HfVSi$_{2}$O$_{7}$ in #5; r2SCAN+U shifted to the HSE06 gap; refractive index n for 589 nm light polarised at 4° to the c axis: 1.78; refractive index along the b axis at 589 nm: 1.84; RI at 589 nm (almost normal to the bc plane): 1.84
Mg$_{3}$NbRh$_{4}$ in #47; r2SCAN; C44: 64.6 GPa; C55: 84.8 GPa; C66: 77.6 GPa
V(C$_{4}$O$_{4}$)(OH)·3H$_{2}$O in #2; r2SCAN+U+rVV10; mean V Bader volume: 7.9 Å^3; mean H Bader volume: 1.6 Å^3; mean C Bader volume: 7.4 Å^3; mean O Bader volume: 16.6 Å^3
Ag$_{2}$As$_{3}$Se$_{6}$ in #12; r2SCAN; R(450 nm): 61 %; R(550 nm): 55 %; R(633 nm): 50 %; R(650 nm): 49 %